| formula | symmetry | functional | result |
|---|---|---|---|
| Ba2Sr6MnTi7O22 | Cmm2 | r²SCAN+U | energy above hull 64 meV/atom; density 5.23 g/cm³ |
| Zn4YbCa | Imm2 | r2SCAN | nearest neighbours (Zn–Zn) 2.58 Å; nearest neighbours (Yb–Zn) 3.06 Å; nearest neighbours (Ca–Zn) 3.07 Å |